Computed values

formula, space group, system, functional, remark, result
tetragonal K2HgSiSe4, I-42m, "+2.4% uniaxial strain along [001], other dimensions held", PBEsol, without LO-TO splitting, highest optical phonon frequency at Γ 388 cm^-1
Zr2SSeTe2, P3m1, -, HSE06+D3(BJ), -, average volume per atom 25.3 Å³ per atom
cubic RbKBr2, Fm-3m, -, HSE06, -, computed minimum direct energy gap 5.333 eV
tetragonal Y2ZnGa3Al4, P-4m2, -, r²SCAN+SOC, -, E_form -0.40 eV/atom